Simulation summary

| crystal | system | theory | remark | lower limit of the common logarithm of the Mo(110)-to-ZrO₂ uptake-rate ratio at 550 °C | upper bound of log_10(r_Mo(110)/r_ZrO₂), r = uptake rate, at 550 °C |
|---|---|---|---|---|---|
| clean Mo(110) vs. hydroxylated m-ZrO₂(1̄11) with 4.5 bridging OH/nm² | initial uptake of MoCl5 after the inhibitor pyridine (100 Pa; a full layer wherever it stays), p_precursor = 10 Pa | transition-state theory on r²SCAN+rVV10 (no better than guessing on published processes) | this method missed its lab check on sticking probabilities; first steps on ideal surfaces, not a film's selectivity; the limits are for a further step that takes 1 s or no time; this approach missed its lab check on selectivity; uptake on Mo(110) may be too high; uptake on ZrO2 may be too high | -4.7 | 0.0 |